Computed values

Compound  System  Theory  Remark  Result
a-In-Zn-O (cation ratio In:Zn = 1:1)  O atom (neighbours Zn at 1.95 Å (which has 4 O), Zn at 2.00 Å (5 O), In at 2.20 Å (6 O), In at 2.35 Å (6 O)), melt-quench model no. 6, without defects, 1 eV smearing, energy calibration from the experimental ZnO peak position  r²SCAN with half a core hole  such values missed their lab check; a learned potential made the glass  leading-edge position of the O K-edge XAS at σ_abs = 0.25 Mb 531.44 eV; intensity-weighted mean energy of the O K-edge absorption (528–548 eV) 538.55 eV; O K-edge XANES peak energy (peak 1 of 3) 534.4 eV; photon energy of O K-edge absorption peak 2 of 3 540.0 eV; E_peak (O K-edge absorption, peak 3 of 3) 544.1 eV
amorphous indium gallium zinc oxide with an atomic ratio of In:Ga:Zn = 2:3:1  O atom (neighbours Ga at 1.84 Å (which has 4 O), Ga at 1.84 Å (5 O), In at 2.21 Å (6 O)), melt-quench model no. 2, without defects, 1 eV smearing, energy calibration from the experimental ZnO peak position  LAK with a full core hole on r²SCAN geometries  such values missed their lab check; a learned potential made the glass  leading-edge position of the O K-edge XAS at σ_abs = 0.25 Mb 532.08 eV; intensity-weighted mean energy of the O K-edge absorption (528–548 eV) 538.73 eV; O K-edge XANES peak energy (peak 1 of 3) 533.8 eV; photon energy of O K-edge absorption peak 2 of 3 538.2 eV; E_peak (O K-edge absorption, peak 3 of 3) 541.0 eV
a-Ga-Zn-O (cation ratio Ga:Zn = 2:1)  O atom (of a hydroxyl; neighbours Ga at 1.84 Å (which has 4 O), Zn at 2.00 Å (4 O); H at 0.973 Å; 0.97 Å from the defect) at interstitial H (charge +1; as a hydroxyl; nearest metals Ga at 2.5 Å, Zn at 2.6 Å, Ga at 3.2 Å, Zn at 3.3 Å and Ga at 3.3 Å), broadening of 1 eV, energy axis shifted so the ZnO peak matches experiment  r²SCAN with half a core hole  such values missed their lab check; a learned potential made the glass; includes a lasting rearrangement of the glass  leading-edge position of the O K-edge XAS at σ_abs = 0.25 Mb 534.16 eV; intensity-weighted mean energy of the O K-edge absorption (528–548 eV) 540.32 eV; photon energy at the only peak of the oxygen K-edge X-ray absorption spectrum 539.0 eV
amorphous indium gallium zinc oxide with an atomic ratio of In:Ga:Zn = 4:1:1  O atom (neighbours Ga at 1.80 Å (which has 4 O), Ga at 1.91 Å (5 O), In at 2.08 Å (5 O)), melt-quench model no. 6, without defects, 1 eV smearing, energy calibration from the experimental ZnO peak position  r²SCAN with half a core hole  such values missed their lab check; a learned potential made the glass  leading-edge position of the O K-edge XAS at σ_abs = 0.25 Mb 532.34 eV; intensity-weighted mean energy of the O K-edge absorption (528–548 eV) 539.32 eV; O K-edge XANES peak energy (peak 1 of 3) 535.0 eV; photon energy of O K-edge absorption peak 2 of 3 537.4 eV; E_peak (O K-edge absorption, peak 3 of 3) 541.0 eV
amorphous indium gallium zinc oxide with an atomic ratio of In:Ga:Zn = 2:2:1  O atom (neighbours Ga at 1.84 Å (which has 4 O), Ga at 1.88 Å (4 O), In at 2.14 Å (6 O)), melt-quench model no. 8, without defects, 1 eV smearing, energy calibration from the experimental ZnO peak position  r²SCAN with a full core hole  such values missed their lab check; a learned potential made the glass  leading-edge position of the O K-edge XAS at σ_abs = 0.25 Mb 532.34 eV; intensity-weighted mean energy of the O K-edge absorption (528–548 eV) 538.50 eV; photon energy at the only peak of the oxygen K-edge X-ray absorption spectrum 535.1 eV
a-Ga-Zn-O (cation ratio Ga:Zn = 1:5)  O atom (of a hydroxyl; neighbours Ga at 1.90 Å (which has 4 O), Zn at 2.08 Å (4 O), Zn at 2.26 Å (5 O); H at 1.012 Å; 1.01 Å from the defect) at interstitial H (charge +1; as a hydroxyl; nearest metals Ga at 2.4 Å, Zn at 2.4 Å, Zn at 2.5 Å, Ga at 2.6 Å and Zn at 2.7 Å), broadening of 1 eV, energy axis shifted so the ZnO peak matches experiment  r²SCAN with a full core hole  such values missed their lab check; a learned potential made the glass  leading-edge position of the O K-edge XAS at σ_abs = 0.25 Mb 533.99 eV; intensity-weighted mean energy of the O K-edge absorption (528–548 eV) 539.59 eV; O K-edge XANES peak energy (peak 1 of 2) 537.8 eV; photon energy of O K-edge absorption peak 2 of 2 539.8 eV
a-Ga-Zn-O (cation ratio Ga:Zn = 1:1)  O atom (neighbours Ga at 1.88 Å (which has 4 O), Ga at 1.88 Å (4 O), Ga at 1.97 Å (5 O)), melt-quench model no. 5, without defects, 1 eV smearing, energy calibration from the experimental ZnO peak position  r²SCAN with half a core hole  such values missed their lab check; a learned potential made the glass  leading-edge position of the O K-edge XAS at σ_abs = 0.25 Mb 532.97 eV; intensity-weighted mean energy of the O K-edge absorption (528–548 eV) 538.98 eV; O K-edge XANES peak energy (peak 1 of 2) 536.4 eV; photon energy of O K-edge absorption peak 2 of 2 545.5 eV
a-In-Zn-O (cation ratio In:Zn = 1:5)  O atom (neighbours Zn at 1.96 Å (which has 4 O), Zn at 2.00 Å (5 O), In at 2.16 Å (6 O), In at 2.18 Å (6 O)), melt-quench model no. 1, without defects, 1 eV smearing, energy calibration from the experimental ZnO peak position  r²SCAN with half a core hole  such values missed their lab check; a learned potential made the glass  leading-edge position of the O K-edge XAS at σ_abs = 0.25 Mb 531.44 eV; intensity-weighted mean energy of the O K-edge absorption (528–548 eV) 538.90 eV; O K-edge XANES peak energy (peak 1 of 2) 534.7 eV; photon energy of O K-edge absorption peak 2 of 2 539.1 eV
a-In-Ga-O (cation ratio In:Ga = 1:1)  O atom (neighbours Ga at 1.84 Å (which has 4 O), Ga at 2.08 Å (5 O), Ga at 2.18 Å (5 O), In at 2.23 Å (6 O)), melt-quench model no. 8, without defects, 1 eV smearing, energy calibration from the experimental ZnO peak position  r²SCAN with a full core hole  such values missed their lab check; a learned potential made the glass  leading-edge position of the O K-edge XAS at σ_abs = 0.25 Mb 532.13 eV; intensity-weighted mean energy of the O K-edge absorption (528–548 eV) 538.68 eV; O K-edge XANES peak energy (peak 1 of 2) 534.6 eV; photon energy of O K-edge absorption peak 2 of 2 540.1 eV
amorphous In-Ga oxide (In:Ga = 2:1)  O atom (neighbours Ga at 1.84 Å (which has 5 O), In at 2.06 Å (7 O), In at 2.13 Å (6 O)), defect-free, quenched sample 2, 1 eV broadening, energy scale calibrated to ZnO's measured peak  r²SCAN with a full core hole  such values missed their lab check; a learned potential made the glass  leading-edge position of the O K-edge XAS at σ_abs = 0.25 Mb 531.87 eV; intensity-weighted mean energy of the O K-edge absorption (528–548 eV) 538.88 eV; O K-edge XANES peak energy (peak 1 of 4) 533.3 eV; photon energy of O K-edge absorption peak 2 of 4 535.2 eV; E_peak (O K-edge absorption, peak 3 of 4) 540.7 eV; O K-edge XAS peak position (4th of 4 peaks) 543.7 eV
amorphous indium gallium zinc oxide with an atomic ratio of In:Ga:Zn = 1:4:1  O atom (neighbours Ga at 1.81 Å (which has 4 O), Ga at 1.90 Å (3 O), Ga at 2.04 Å (5 O); 2.89 Å from the defect) at an O vacancy (charge 0; the missing O was bonded to 1 In and 2 Ga; nearest metals Ga at 1.3 Å, Ga at 1.6 Å, In at 2.2 Å, In at 3.4 Å and Ga at 3.4 Å), broadening of 1 eV, energy axis shifted so the ZnO peak matches experiment  LAK with a full core hole on r²SCAN geometries  such values missed their lab check; a learned potential made the glass  leading-edge position of the O K-edge XAS at σ_abs = 0.25 Mb 532.18 eV; intensity-weighted mean energy of the O K-edge absorption (528–548 eV) 538.65 eV; O K-edge XANES peak energy (peak 1 of 2) 534.4 eV; photon energy of O K-edge absorption peak 2 of 2 537.3 eV
a-In-Zn-O (cation ratio In:Zn = 2:1)  O atom (neighbours In at 2.10 Å (which has 5 O), In at 2.11 Å (3 O), In at 2.29 Å (6 O); 2.41 Å from the defect) at an O vacancy (charge 0; the missing O was bonded to 4 In; nearest metals In at 1.7 Å, In at 2.4 Å, In at 2.5 Å, In at 2.8 Å and Zn at 3.7 Å), broadening of 1 eV, energy axis shifted so the ZnO peak matches experiment  LAK with a full core hole on r²SCAN geometries  such values missed their lab check; a learned potential made the glass; includes a lasting rearrangement of the glass  leading-edge position of the O K-edge XAS at σ_abs = 0.25 Mb 529.92 eV; intensity-weighted mean energy of the O K-edge absorption (528–548 eV) 537.87 eV; O K-edge XANES peak energy (peak 1 of 4) 530.3 eV; photon energy of O K-edge absorption peak 2 of 4 532.5 eV; E_peak (O K-edge absorption, peak 3 of 4) 535.6 eV; O K-edge XAS peak position (4th of 4 peaks) 543.3 eV
amorphous indium gallium zinc oxide with an atomic ratio of In:Ga:Zn = 10:1:1  O atom (neighbours In at 2.07 Å (which has 5 O), In at 2.19 Å (5 O), In at 2.19 Å (6 O)), melt-quench model no. 5, without defects, 1 eV smearing, energy calibration from the experimental ZnO peak position  LAK with a full core hole on r²SCAN geometries  such values missed their lab check; a learned potential made the glass  leading-edge position of the O K-edge XAS at σ_abs = 0.25 Mb 531.10 eV; intensity-weighted mean energy of the O K-edge absorption (528–548 eV) 538.03 eV; O K-edge XANES peak energy (peak 1 of 4) 532.5 eV; photon energy of O K-edge absorption peak 2 of 4 535.9 eV; E_peak (O K-edge absorption, peak 3 of 4) 538.6 eV; O K-edge XAS peak position (4th of 4 peaks) 546.2 eV
a-In-Ga-O (cation ratio In:Ga = 1:5)  O atom (neighbours Ga at 1.87 Å (which has 4 O), Ga at 1.88 Å (4 O), Ga at 1.97 Å (4 O); 1.99 Å from the defect) at an O vacancy (charge +2; the missing O was bonded to 1 In and 2 Ga; nearest metals Ga at 2.1 Å, Ga at 2.3 Å, In at 2.4 Å, Ga at 3.1 Å and Ga at 3.2 Å), broadening of 1 eV, energy axis shifted so the ZnO peak matches experiment  r²SCAN with half a core hole  such values missed their lab check; a learned potential made the glass; includes a lasting rearrangement of the glass  leading-edge position of the O K-edge XAS at σ_abs = 0.25 Mb 533.03 eV; intensity-weighted mean energy of the O K-edge absorption (528–548 eV) 539.44 eV; O K-edge XANES peak energy (peak 1 of 2) 534.9 eV; photon energy of O K-edge absorption peak 2 of 2 541.1 eV
a-In-Zn-O (cation ratio In:Zn = 5:1)  O atom (neighbours In at 2.12 Å (which has 5 O), In at 2.12 Å (6 O), In at 2.18 Å (6 O), Zn at 2.32 Å (5 O)), melt-quench model no. 7, without defects, 1 eV smearing, energy calibration from the experimental ZnO peak position  r²SCAN with a full core hole  such values missed their lab check; a learned potential made the glass  leading-edge position of the O K-edge XAS at σ_abs = 0.25 Mb 531.52 eV; intensity-weighted mean energy of the O K-edge absorption (528–548 eV) 538.27 eV; O K-edge XANES peak energy (peak 1 of 3) 533.6 eV; photon energy of O K-edge absorption peak 2 of 3 538.7 eV; E_peak (O K-edge absorption, peak 3 of 3) 545.6 eV
amorphous indium gallium zinc oxide with an atomic ratio of In:Ga:Zn = 3:2:1  O atom (neighbours In at 2.02 Å (which has 4 O), In at 2.07 Å (5 O), In at 2.19 Å (5 O); 2.58 Å from the defect) at an O vacancy (charge +2; the missing O was bonded to 4 In; nearest metals In at 2.3 Å, In at 2.5 Å, In at 2.6 Å, In at 2.9 Å and In at 3.2 Å), broadening of 1 eV, energy axis shifted so the ZnO peak matches experiment  r²SCAN with half a core hole  such values missed their lab check; a learned potential made the glass  leading-edge position of the O K-edge XAS at σ_abs = 0.25 Mb 530.52 eV; intensity-weighted mean energy of the O K-edge absorption (528–548 eV) 538.15 eV; O K-edge XANES peak energy (peak 1 of 3) 532.5 eV; photon energy of O K-edge absorption peak 2 of 3 536.0 eV; E_peak (O K-edge absorption, peak 3 of 3) 540.1 eV
a-In-Ga-O (cation ratio In:Ga = 1:2)  O atom (neighbours Ga at 1.86 Å (which has 4 O), In at 2.06 Å (4 O), In at 2.14 Å (5 O)), melt-quench model no. 8, without defects, 1 eV smearing, energy calibration from the experimental ZnO peak position  r²SCAN with half a core hole  such values missed their lab check; a learned potential made the glass  leading-edge position of the O K-edge XAS at σ_abs = 0.25 Mb 531.77 eV; intensity-weighted mean energy of the O K-edge absorption (528–548 eV) 538.60 eV; O K-edge XANES peak energy (peak 1 of 3) 533.3 eV; photon energy of O K-edge absorption peak 2 of 3 537.0 eV; E_peak (O K-edge absorption, peak 3 of 3) 540.5 eV
amorphous InGaZnO4 (cooled at 270 K/ps)  O atom (neighbours Zn at 1.90 Å (which has 4 O), Zn at 1.95 Å (4 O), In at 2.09 Å (5 O), Zn at 2.09 Å (5 O); 3.29 Å from the defect) at an O vacancy (charge 0; the missing O was bonded to 1 In, 1 Ga and 1 Zn; nearest metals Ga at 1.6 Å, In at 2.4 Å, Zn at 2.5 Å, Zn at 2.8 Å and In at 3.0 Å), 1 eV broadening, energy scale calibrated to ZnO's measured peak  r²SCAN with half a core hole  such values missed their lab check; a learned potential made the glass; it may ionize in a larger cell  leading-edge position of the O K-edge XAS at σ_abs = 0.25 Mb 531.40 eV; intensity-weighted mean energy of the O K-edge absorption (528–548 eV) 539.20 eV; O K-edge XANES peak energy (peak 1 of 4) 534.2 eV; photon energy of O K-edge absorption peak 2 of 4 535.9 eV; E_peak (O K-edge absorption, peak 3 of 4) 539.8 eV; O K-edge XAS peak position (4th of 4 peaks) 545.0 eV
amorphous Ga-Zn oxide (Ga:Zn = 5:1)  mean spectrum of 8 random O atoms, defect-free, quenched sample 2, 1 eV broadening, energy scale calibrated to ZnO's measured peak  r²SCAN with half a core hole  such values missed their lab check; a learned potential made the glass  leading-edge position of the O K-edge XAS at σ_abs = 0.25 Mb 532.80 eV; intensity-weighted mean energy of the O K-edge absorption (528–548 eV) 539.32 eV; photon energy at the only peak of the oxygen K-edge X-ray absorption spectrum 537.6 eV
amorphous indium gallium zinc oxide with an atomic ratio of In:Ga:Zn = 2:1:3  O atom (neighbours In at 2.13 Å (which has 5 O), In at 2.16 Å (5 O), In at 2.23 Å (6 O), In at 2.27 Å (6 O); 2.84 Å from the defect) at an O vacancy (charge 0; the missing O was bonded to 1 In, 1 Ga and 1 Zn; nearest metals Ga at 1.7 Å, Zn at 1.7 Å, In at 2.2 Å, In at 3.0 Å and Zn at 3.3 Å), broadening of 1 eV, energy axis shifted so the ZnO peak matches experiment  LAK with a full core hole on r²SCAN geometries  such values missed their lab check; a learned potential made the glass  leading-edge position of the O K-edge XAS at σ_abs = 0.25 Mb 531.36 eV; intensity-weighted mean energy of the O K-edge absorption (528–548 eV) 538.17 eV; O K-edge XANES peak energy (peak 1 of 2) 532.3 eV; photon energy of O K-edge absorption peak 2 of 2 538.9 eV
amorphous indium gallium zinc oxide with an atomic ratio of In:Ga:Zn = 5:1:6  O atom (neighbours Zn at 1.90 Å (which has 3 O), Zn at 1.95 Å (4 O), Zn at 1.98 Å (4 O), Zn at 2.09 Å (4 O); 2.61 Å from the defect) at an O vacancy (charge +2; the missing O was bonded to 2 In and 2 Zn; nearest metals Zn at 2.1 Å, In at 2.2 Å, In at 2.6 Å, Zn at 2.8 Å and Zn at 3.1 Å), broadening of 1 eV, energy axis shifted so the ZnO peak matches experiment  LAK with a full core hole on r²SCAN geometries  such values missed their lab check; a learned potential made the glass  leading-edge position of the O K-edge XAS at σ_abs = 0.25 Mb 532.05 eV; intensity-weighted mean energy of the O K-edge absorption (528–548 eV) 538.36 eV; O K-edge XANES peak energy (peak 1 of 3) 534.9 eV; photon energy of O K-edge absorption peak 2 of 3 538.9 eV; E_peak (O K-edge absorption, peak 3 of 3) 546.6 eV
amorphous In-Ga-Zn oxide (In:Ga:Zn = 3:1:1)  O atom (neighbours Zn at 1.91 Å (which has 4 O), In at 2.04 Å (4 O), In at 2.11 Å (5 O); 2.33 Å from the defect) at an O vacancy (charge 0; the missing O was bonded to 2 In and 2 Zn; nearest metals Zn at 1.5 Å, In at 1.9 Å, In at 2.3 Å, Zn at 2.3 Å and Zn at 3.5 Å), 1 eV broadening, energy scale calibrated to ZnO's measured peak  r²SCAN with half a core hole  such values missed their lab check; a learned potential made the glass; it may ionize in a larger cell  leading-edge position of the O K-edge XAS at σ_abs = 0.25 Mb 530.82 eV; intensity-weighted mean energy of the O K-edge absorption (528–548 eV) 538.44 eV; O K-edge XANES peak energy (peak 1 of 3) 534.7 eV; photon energy of O K-edge absorption peak 2 of 3 539.1 eV; E_peak (O K-edge absorption, peak 3 of 3) 543.6 eV
amorphous indium gallium zinc oxide with an atomic ratio of In:Ga:Zn = 1:3:6  O atom (of a hydroxyl; neighbours Ga at 1.86 Å (which has 4 O), Zn at 1.97 Å (4 O); H at 1.018 Å; 1.02 Å from the defect) at interstitial H (charge +1; as a hydroxyl; nearest metals Ga at 2.2 Å, Zn at 2.3 Å, Zn at 2.3 Å, Zn at 2.7 Å and Zn at 2.8 Å), broadening of 1 eV, energy axis shifted so the ZnO peak matches experiment  LAK with a full core hole on r²SCAN geometries  such values missed their lab check; a learned potential made the glass; includes a lasting rearrangement of the glass  leading-edge position of the O K-edge XAS at σ_abs = 0.25 Mb 533.77 eV; intensity-weighted mean energy of the O K-edge absorption (528–548 eV) 539.74 eV; photon energy at the only peak of the oxygen K-edge X-ray absorption spectrum 539.2 eV
amorphous In2O3 (a-In2O3)  O atom (neighbours In at 2.16 Å (which has 5 O), In at 2.17 Å (5 O), In at 2.21 Å (5 O), In at 2.22 Å (6 O)), melt-quench model no. 6, without defects, 1 eV smearing, energy calibration from the experimental ZnO peak position  r²SCAN with half a core hole  such values missed their lab check; a learned potential made the glass  leading-edge position of the O K-edge XAS at σ_abs = 0.25 Mb 531.69 eV; intensity-weighted mean energy of the O K-edge absorption (528–548 eV) 538.16 eV; O K-edge XANES peak energy (peak 1 of 4) 533.8 eV; photon energy of O K-edge absorption peak 2 of 4 536.4 eV; E_peak (O K-edge absorption, peak 3 of 4) 538.7 eV; O K-edge XAS peak position (4th of 4 peaks) 543.5 eV